Simulation summary

Compound, Theory, Remark, Electron barrier [eV], Hole barrier [eV]
Cr/AlN(0001) stack, r2SCAN with HSE06 band edges, this method failed its lab check, 2.98, 2.62
TiAl3/InGaP2(110) stack, r2SCAN with HSE06 band edges, this method failed its lab check, 0.60, 1.14
tetragonal PtS(101) with a tetragonal WSi2(001) overlayer, r2SCAN+rVV10 with HSE06 band edges, this method failed a lab check: a barrier's change between two metals on one substrate, 0.95, 0.62
tetragonal AgGaS2(110) with a rhombohedral Bi(0001) overlayer, r2SCAN+rVV10 with HSE06 band edges, this method failed a lab check: a barrier's change between two metals on one substrate, 0.87, 1.40
monoclinic ZrSe3(001) with an orthorhombic Co2Si(101) overlayer, r2SCAN+rVV10 with HSE06 band edges, this method failed a lab check: a barrier's change between two metals on one substrate, 0.09, 0.86
rhombohedral CuAlO2(01-12) with a cubic TiW(100) [bcc (100)] overlayer, r2SCAN+rVV10 with HSE06 band edges, this method failed a lab check: a barrier's change between two metals on one substrate, 1.60, 1.90
amorphous Y0.6Nb0.4O1.9/GaAs insulator-semiconductor interface, r2SCAN with hybrid band edges, a learned potential made the glass; this method failed its lab check, 1.422, 3.033
Pm-3m LaB6(111) on Fdd2 Na3NpO6H2(010), r2SCAN+rVV10 with HSE06 band edges, this method failed a lab check: a barrier's change between two metals on one substrate, 0.84, 1.97